DFT results

Calculations on a substitutional B impurity at the Al site (B_Al) in zinc-blende AlSb (neutral) with HSE06 yield a distance from B to Sb (the 4 nearest Sb) of 2.37 Å and a stretching force constant between B and Sb (the 4 nearest Sb) of 4.3 eV/Å².